Calculated properties

With r²SCAN, we obtain for an O atom (bonded to 2 In, 1 Ga and 1 Zn; 2.55 Å from the defect) at interstitial H (charge -1; as H on metal; nearest metals Ga at 1.6 Å, Zn at 2.0 Å, Ga at 2.6 Å, Zn at 3.1 Å and In at 3.2 Å) in amorphous InGaZnO4 of low density (5.53 g/cm³) (remark: such values missed their lab check; a learned potential made the glass; usually not the lowest form at this charge) a nuclear quadrupole coupling constant C_Q of ¹⁷O of -2.04 MHz and an EFG asymmetry parameter η of 0.69.